DFT results

HSE06 predicts that NaScNb(PO₄)₃ (#161) has a calculated lowest direct bandgap of 4.18 eV and a calculated Eg^SOC of 4.16 eV.

HSE06 gives Ba₂InReO₆ (#225) a calculated lowest direct bandgap of 1.40 eV.